PW91 predicts that cubic perovskite BaO₃Ru in Pm-3m has a mean density of states in a window of roughly ±0.2 eV centred on E_F of 0.469 states/eV per atom, a spin polarisation of the electronic states near the Fermi level of -4.42 % and a largest atomic spin magnetic moment of 1.246 μ_B. DFT (PBEsol) gives As₂In₆P₃Sb in P3m1 (-0.5% (0001) biaxial strain) a volume per atom of 27.6 Å³/atom.